Computed values

DFT-HSE06 predicts that a Si vacancy with added 2 H near the interface of nitrided SiO2 on 4H-SiC(11-20) (interface 1, 2.2 Å inside the 4H-SiC) (remark: one site in one model; this method missed its lab check) has a -1/-2 trap level above the valence band edge of 4H-SiC of 2.25 eV.
ωB97M-V/C-PCM//B3LYP-D4 predicts that the solution-phase Si-Si bond oxidation of SiH2(SiH3)-SiH3 (Si cluster model, oxidizer: H2O2, solvent: water) (stepwise oxidation mechanism, +1 explicit H2O, 1 M etchant) (remark: this method missed its lab check; the change with temperature is unreliable) has a log10 of the Eyring rate constant per bond (s⁻¹) at 80 °C and 1 M etchant of -10.6.
DFT-r2SCAN gives an O atom (bonded to 4 In; 3.55 Å from the defect) at interstitial H (charge -1; as H on metal; nearest metals Ga at 1.6 Å, In at 2.3 Å, In at 3.0 Å, Ga at 3.4 Å and In at 3.5 Å) in a-InGaO (In:Ga = 3:1) (remark: such values missed their lab check; a learned potential made the glass; usually not the lowest form at this charge; includes a lasting rearrangement of the glass) a ¹⁷O C_Q of -1.63 MHz and an electric field gradient asymmetry parameter of 0.28.
RPBE on rescaled r²SCAN geometries predicts that an isolated [10-10] nanowire with a diameter of 0.56 nm, made of Re (space group P63/mmc) (8-atom repeat unit) (remark: this method missed its lab check on elements' work functions) has a work function Φ of 3.80 eV.
r²SCAN+rVV10 on rev-vdW-DF2 geometries predicts that an ordered monolayer of the thiol C11H24S (R-SH → RS* + ½ H2, R = undecyl) on bare Ir(111) surface (remark: not checked against measurements; a thicker slab probably binds a little more strongly; a small difference, which magnifies errors) has a differential reaction energy per molecule from 3.93 to 4.49 molecules/nm² (negative = favorable) of -2.1 eV and a differential reaction energy per molecule from 4.49 to 5.24 molecules/nm² (negative = favorable) of -1.4 eV.
HSE06-D3(BJ)//r²SCAN+rVV10 predicts that the reaction N2H4 → NHNH2* + H* (dissociative adsorption) on clean (001) facet of monoclinic WO3 (1.08 nm² supercell) (remark: not checked against measurements; its electronic state is in doubt) has a binding energy before reaction (negative if bound) of -1.48 eV.
PBEsol ΔSCF on r²SCAN+rVV10 geometries predicts that a Cl atom (in Cl5Si2; bonded to Si, and to Hf of the surface) of reacted Si2Cl6 (split into Cl5FSi2 (with F from the slab, on Hf) and Cl (on Hf)) on amorphous HfO2 bearing 6.7 fluorine atoms per square nanometer (adsorbed at an areal density of 0.84/nm²) (remark: not checked against measurements; one small patch, and a learned potential made the glass; the surface is metastable, as it has a lower form; other products may be lower) has a Cl 2p3/2 core-level shift (CLS) from the line of Cl bound to Si in gas-phase Si2Cl6 of -0.04 eV.
r²SCAN+rVV10 on rev-vdW-DF2 geometries gives an ordered monolayer of the amine C4H11N (R-NH2 → RNH2*, R = butyl) on bare WC(0001), ending in W (4.55 molecules/nm², 1 per cell) (remark: not checked against measurements) an average reaction energy per adsorbate (uncoated surface and gas as reference, negative = favourable) of -1.43 eV and a work function Φ of the uncoated substrate of 5.15 eV.
r²SCAN on HSE06 geometries predicts that an As-on-Ga antisite defect next to a substitutional O impurity at the As site (As_Ga–O_As) in GaAs (charge 0, spin 1/2, about C3v symmetry, nucleus: As with 3 As at 2.49 Å, part of the defect and with the most spin) (remark: this charge is never the stable one; the cell is far too small for this state; the isotropic part lacks core polarization; in a test radical the isotropic part was over 25% off the all-electron value) has a Fermi contact hyperfine constant of ⁷⁵As of 623 MHz and a ⁷⁵As anisotropic HFCC (A∥ − A_iso)/2 of 20.8 MHz.
r²SCAN+rVV10 gives the band of the bend of NH bonded to Hf and Si (one mode per cell) at the reacting site after the step N-H* + Hf(NEtMe)4 → N-Hf(NEtMe)3* + HNEtMe on β-Si3N4(0001) covered with NH2 (6.0 nm⁻²) and NH (6.0 nm⁻²) (1.5 nm² surface cell) (remark: the product may have lower forms) a contribution of the assigned motion to the band of 54 %.
RPBE predicts that Ta impurity at the Sigma 3 (112) symmetric tilt boundary about [1-10] in bcc W (solute coverage of one atom per 0.74 nm²) (remark: the same calculation in r2SCAN missed its lab check) has a solute segregation energy to the lowest-energy site from a substitutional site in bulk W (negative if bound) of 0.03 eV.
PBE0-D3(BJ)/SMD//B3LYP-D4 gives the wet-etch step in which H3PO4 in water breaks the Si-O bond of the SiO2 cluster model Si(OSiH3)F2-OSiH3 (associative attack at 1 molar etchant, with 4 more water molecules included explicitly) (remark: this method missed its lab check) a Gibbs free energy of the reactant complex relative to the separated reactants at 25 °C of 29.5 kJ mol⁻¹, a ΔG‡(TS1) vs. separated reactants (Si–O formation, 25 °C) of 49.7 kJ mol⁻¹, a ΔG(INT1, adduct) at 25 °C relative to separated reactants of 31.4 kJ mol⁻¹, a ΔG(IM2) relative to isolated reactants (adduct, T = 25 °C) of 46.5 kJ mol⁻¹, a free energy at 25 °C of the third activated complex (cleavage of the Si-O bond) with the separated reactants taken as zero of 56.4 kJ mol⁻¹ and a Gibbs free energy change from the separated reactants to the product complex at 25 °C of 46.1 kJ mol⁻¹.
LAK on r²SCAN geometries gives an O atom (bonded to 1 In and 3 Zn at 1.90 to 2.08 Å) in a-InZnO (In:Zn = 1:2) (pristine, quenched model 6) (remark: such values missed their lab check; a learned potential made the glass) a ¹⁷O C_Q of -2.43 MHz.
DLPNO-CCSD(T)/CBS//B3LYP-D4 plus ωB97M-V/SMD solvation predicts that the Si-C bond-breaking step in the aqueous etch of Si(OH)F2-CH3 (low-k organosilicate glass cluster model) by two HF (3 extra explicit water molecules, etchant 1 M with components pre-complexed, second non-lowest alternative, associative route) (remark: this method missed its lab check) has a Gibbs free energy barrier at 25 °C (largest rise from the reactants or any preceding minimum) of 159.5 kJ mol⁻¹.
rev-vdW-DF2 predicts that Zn_3 on ML 1T-HfS2 (minimum-energy configuration found, non-reacted with the surface) (remark: the same calculation in r2SCAN+rVV10 missed its lab check; the flat form isn't level) has a cluster binding energy per atom vs. separated adatoms on the surface (positive = bound) of 0.27 eV, an adatom detachment energy (one atom, final state an isolated adatom) of 0.68 eV, an energy per metal atom referenced to the bulk phase of the metal of 0.67 eV and an average energy per atom needed to remove all atoms of the cluster from the surface to vacuum as free atoms of 0.43 eV.
r²SCAN-D4//ωB97X-D3(BJ) predicts that the gas-phase ligand exchange MoH2(EtCp)2 + AlH3 → MoH3(EtCp) + AlH2(EtCp) (remark: not checked against measurements) has a ΔHTS (298 K, singlet, step 2 of 2, vs. separated reactants) of 0.8 kJ mol⁻¹.